{"formula": "intermetallic Zr₃Ti₂Mn₃", "sg": "R-3m", "xc": "r2SCAN", "maximum local magnetic moment [Bohr magnetons]": 3.02, "μ0M [T]": 0.07, "absolute value of the spin polarization at EF [%]": 7}